First-principles data

[r2SCAN] wurtzite zinc oxide in P6_3mc: adhesion work on the Pt(111) surface (r2SCAN meta-GGA) = 1.24 J m⁻², specific interfacial energy in contact with platinum (111) using the r2SCAN functional = 1.57 J m⁻², adhesion-to-cohesion ratio for contact with platinum (111) at the r²SCAN level = 0.36